When an O atom (bonded to 1 In, 1 Ga and 2 Zn; 3.23 Å from the defect) at interstitial H (charge -1; as a hydroxyl; nearest metals In at 2.6 Å, In at 2.6 Å, Zn at 2.8 Å, In at 2.9 Å and Zn at 3.1 Å) in amorphous In-Ga-Zn oxide (In:Ga:Zn = 2:1:2) is calculated with DFT-r2SCAN (remark: such values missed their lab check; a learned potential made the glass; it may ionize in a larger cell; metals trap two of the electrons, and in HSE06 such forms are almost never as stable as charge +1), the C_Q (e²qQ/h) of ¹⁷O is 2.34 MHz and the electric-field-gradient (EFG) asymmetry η is 0.57.
We ran DFT-r2SCAN on an O atom (bonded to 2 In and 1 Ga at 1.82 to 2.30 Å) in amorphous In-Ga mixed oxide with a molar In-to-Ga ratio of 3:1 (quenched, defect-free, sample ID 8) (remark: such values missed their lab check; a learned potential made the glass) and found that its C_Q (e²qQ/h) of ¹⁷O is 4.72 MHz and its electric-field-gradient (EFG) asymmetry η is 0.44.
When an O atom (bonded to 1 In and 2 Ga; 3.30 Å from the defect) at an O vacancy (charge 0; the missing O was bonded to 3 In and 1 Zn; nearest metals In at 1.9 Å, Zn at 1.9 Å, In at 2.1 Å, In at 3.2 Å and Zn at 3.5 Å) in non-crystalline In–Ga–Zn oxide with [In]:[Ga]:[Zn] = 3:2:1 is calculated with DFT-r2SCAN (remark: such values missed their lab check; a learned potential made the glass; it may ionize in a larger cell), the C_Q (e²qQ/h) of ¹⁷O is 6.30 MHz and the electric-field-gradient (EFG) asymmetry η is 0.09.
We ran DFT-r2SCAN on an O atom (bonded to 3 Ga at 1.88 to 1.95 Å) (the lower in coupling of 2 such) in amorphous In-Ga oxide (In:Ga = 1:5) (defect-free, quenched sample 8) (remark: such values missed their lab check; a learned potential made the glass) and found that its C_Q (e²qQ/h) of ¹⁷O is 4.61 MHz and its electric-field-gradient (EFG) asymmetry η is 0.13.